Computed values

| formula | system | method | remark | result |
|---|---|---|---|---|
| reduced-density amorphous InGaZnO4 (ρ = 4.75 g cm⁻³) | O atom (bonded to 2 In and 1 Ga; to 2 In, 1 Ga and 1 Zn without the defect; 3.52 Å from the defect) at an O vacancy (charge +2; the missing O was bonded to 1 In and 3 Zn; nearest metals In at 2.0 Å, Zn at 2.0 Å, Zn at 2.3 Å, Zn at 3.1 Å and Zn at 3.2 Å) | HSE06 on r2SCAN geometries | such values missed their lab check; a learned potential made the glass | quadrupole coupling C_Q of ¹⁷O 4.90 MHz |
| amorphous In-Ga-Zn oxide (In:Ga:Zn = 5:1:3) | O atom (bonded to 2 In, 1 Ga and 1 Zn at 1.89 to 2.42 Å), defect-free, quenched sample 4 | r2SCAN with semicore states | such values missed their lab check; a learned potential made the glass | quadrupole coupling C_Q of ¹⁷O 3.81 MHz |
| amorphous mixed oxide of indium, gallium and zinc in the atomic proportions 1:1:4 | O atom (bonded to 1 Ga and 2 Zn; 3.73 Å from the defect) at an O vacancy (charge 0; the missing O was bonded to 1 In, 1 Ga and 1 Zn; nearest metals Ga at 1.4 Å, Zn at 1.5 Å, In at 2.8 Å, Ga at 3.3 Å and Zn at 3.5 Å) | HSE06 on r2SCAN geometries | such values missed their lab check; a learned potential made the glass | quadrupole coupling C_Q of ¹⁷O 4.59 MHz |
| amorphous In-Zn oxide (In:Zn = 1:1) | O atom (bonded to 2 In and 2 Zn; 2.98 Å from the defect) at an O vacancy (charge +2; the missing O was bonded to 2 In and 1 Zn; nearest metals In at 2.0 Å, In at 2.1 Å, Zn at 2.8 Å, Zn at 3.3 Å and Zn at 3.5 Å) | HSE06 on r2SCAN geometries | such values missed their lab check; a learned potential made the glass | quadrupole coupling C_Q of ¹⁷O -2.27 MHz |
| amorphous mixed oxide of indium, gallium and zinc in the atomic proportions 2:1:1 | O atom (bonded to 1 In and 3 Ga at 2.00 to 2.14 Å), defect-free, quenched sample 4 | HSE06 on r2SCAN geometries | such values missed their lab check; a learned potential made the glass | quadrupole coupling C_Q of ¹⁷O 2.20 MHz |
| non-crystalline Ga2O3 | O atom (bonded to 3 Ga; 3.21 Å from the defect) at interstitial H (charge -1; as a hydroxyl; nearest metals Ga at 2.5 Å, Ga at 2.5 Å, Ga at 2.8 Å, Ga at 3.0 Å and Ga at 3.0 Å) | HSE06 on r2SCAN geometries | such values missed their lab check; a learned potential made the glass; metals trap two of the electrons, and in HSE06 such forms are almost never as stable as charge +1; includes a lasting rearrangement of the glass | quadrupole coupling C_Q of ¹⁷O 6.65 MHz |
| amorphous indium-gallium oxide (1:1 In:Ga) | O atom (bonded to 2 In and 1 Ga; 2.65 Å from the defect) at an O vacancy (charge +2; the missing O was bonded to 3 In and 1 Ga; nearest metals In at 2.2 Å, Ga at 2.3 Å, In at 2.5 Å, In at 2.6 Å and Ga at 3.8 Å) | r2SCAN meta-GGA | such values missed their lab check; a learned potential made the glass | quadrupole coupling C_Q of ¹⁷O 6.42 MHz; field-gradient asymmetry η 0.10 |